First-principles data

DFT (PBEsol) gives Ti2W3Cu (C2) (at 3 GPa) a cell volume per atom of 15.1 Å³ per atom.

DFT (PBE) gives Mg2Ni8P (P4/mmm) a cell volume per atom of 12.0 Å³ per atom.